DFT results

When orthorhombic Sn2OFBr (Cmme) is calculated with mBEEF (remark: doubtful: the cell's symmetry or starting geometry may have kept it from a lower structure), the calculated smallest direct gap is 2.408 eV.

We ran PBEsol on PbCO2Cl (C2/m) (+2% biaxial strain in the (010) plane) (remark: doubtful: two programs disagree under PBEsol) and found that its static permittivity is 28.7.